{"compound": "orthorhombic HfSiC₂", "space_group": "Pmc2₁", "system": "(010) facet, 6.2 Å film", "method": "GW (G₀W₀@r²SCAN)", "calculated smallest direct gap [eV]": 1.652}
{"compound": "tetragonal NaAlSe₂", "space_group": "I4/mcm", "system": "(100) facet, 7.5 Å film", "method": "evGW0@PBEsol", "calculated smallest direct gap [eV]": 4.844}
{"compound": "trigonal Rb₂NaIrCl₆", "space_group": "P3̄m1", "system": "(112̄0) facet, 7.0 Å film", "method": "HSEsol", "calculated smallest direct gap [eV]": 3.773}
{"compound": "monoclinic Pb₅CdS₆", "space_group": "C2/m", "system": "(010) facet, 6.2 Å film", "method": "HISS", "calculated smallest direct gap [eV]": 0.833}